Simulation summary

gas-phase ligand exchange Hf(N(CH3)2)3Cp + AlCl3 → Hf(N(CH3)2)3Cl + AlCpCl2 by r²SCAN-D4//ωB97X-D3(BJ) (remark: not checked against measurements) → ΔHr(T = 298 K) 9.0 kJ/mol